Calculated properties

[MACE-MPA-0 (machine-learned potential)] Rb2NaAs (rubidium sodium arsenide) (space group Cmcm): atomic volume = 37 Å³ per atom
[r2SCAN] SrCaMg2Hg4Al4 (space group C2/m): mass density = 6.653 g/cc, average nearest-neighbor distance ⟨d_NN⟩ = 2.829 angstrom, unit cell dimension a = 16.86 angstrom, lattice constant b = 4.578 angstrom, c lattice constant = 7.944 angstrom, ∠(a, c) of the conventional cell = 117.8 °
[r2SCAN] Y3CBi (space group P4/mbm), (100) slab, 10.3 Å film: density of states N(E) averaged over approximately E_F ± 0.2 eV = 0.757 states/eV per atom
[HSE06] intermetallic Ag9ZnIn2 (space group P4/mmm), neutral antisite indium on the silver sublattice (site 3 of 4), 24-atom cell, from the pure elements (remark: doubtful: it includes the strain energy of another functional's geometry): energy of formation = 0.3 eV
[LDA] In2Al3P4Sb (space group R3m): CBM effective mass = 0.12 m_e
[PBEsol] Ba2LaFeO6 (space group Fm-3m) (remark: not the ground state): maximum spin magnetic moment on a single atom = 2.320 μ_B
[r2SCAN] Cd5HgSe6 (cadmium mercury selenide) (space group P31m): bulk modulus = 51 GPa
[r2SCAN] Zr3As2 (zirconium arsenide) (space group Pnma): unit cell dimension a = 10.59 angstrom, lattice constant b = 3.764 angstrom, c lattice constant = 10.14 angstrom, mass density = 6.959 g/cc, average nearest-neighbor distance ⟨d_NN⟩ = 2.729 angstrom, minimum nearest-neighbour distance = 2.704 angstrom